DFT results

crystal & space group & theory & average nearest-neighbor distance around Hf (CN = 8) [Å] & average nearest-neighbor distance around Zr (CN = 8) [Å] \\
\hline
monoclinic Hf₅ZrFe₈In₂ & C2/m, #12 & r2SCAN meta-GGA & 2.689 & 2.666 \\